| compound | space group | case | functional | closest Al···Al contact [Å] | minimum Al–Si nearest-neighbor distance [Å] | minimum Al–Ru nearest-neighbor distance [Å] | closest Si···Si contact [Å] | minimum Si–Ru nearest-neighbor distance [Å] | closest Ru···Ru contact [Å] |
|---|---|---|---|---|---|---|---|---|---|
| RuAl | Pm-3m | Si randomly substituted for Al, concentration 50% on the aluminum sublattice, 25.0 per 100 sites overall | PBEsol | 2.86 | 2.87 | 2.49 | 2.92 | 2.44 | 2.76 |